DFT results

| compound | space group | case | method | remark | electron band mass [m0] |
|---|---|---|---|---|---|
| C7H7ClN2S | P-1 | pressurized to 2 GPa | r²SCAN+D4 | doubtful | 2.82 |
| C16H4Cl4N4 | P-1 | +0.5% biaxial strain in the (001) plane | rVV10 | doubtful | 3.35 |
| HfGeO4 | P-4m2 | - | SCAN | - | 0.28 |
| BrCl2Li2Rb | Immm | -0.8% strain applied along the [010] axis | r²SCAN | - | 0.41 |
| As2Ga2InP | Imm2 | - | PBEsol | - | 0.03 |
| AgAuCl5FRb2 | Fmm2 | - | r²SCAN | - | 0.57 |
| boron antimonide | P42/mnm | +1.2% shear, axes [110] and [001] | PBEsol | - | 0.36 |
| hexagonal SrNiO3 | P63/mmc | +1.5% uniaxial strain along [1-100] | r²SCAN+rVV10 | doubtful | 1.38 |
| Y3ScO6 | R-3 | - | r²SCAN | - | 0.59 |
| Al8AsSb7 | Fmm2 | - | r²SCAN+D3(BJ) | doubtful | 0.29 |
| NaIrS2 | P-3m1 | - | WC | - | 0.37 |
| Cd3Pb3SSe5 | P3m1 | - | LDA | - | 0.19 |
| Li2NbO6Ta | Imm2 | - | r²SCAN+rVV10 | - | 0.57 |
| Al3As4In2P | Imm2 | - | TASK | - | 0.18 |
| O8TiW2 | P-3m1 | constrained to the ZrW2O8 lattice | r²SCAN+D3(BJ) | doubtful: it relaxed to a cell whose proportions differ from the given one's by over 8% | 0.98 |
| BaCa2O8SiSnZn | P3 | - | r²SCAN | - | 0.47 |